First-principles data

Formula, Functional, Adsorption energy of the last O atoms [eV], Mean O adsorption energy [eV]
O_ads on Ru(0001) covered with one monolayer of Pt and then dosed with 30 L of O₂ at 200 K, the mean of r2SCAN and BEEF-vdW, -0.37, -0.31
"oxygen on Ti(0001), after 10 L of O2 at 450 K", r2SCAN (VASP), -6.36, -6.32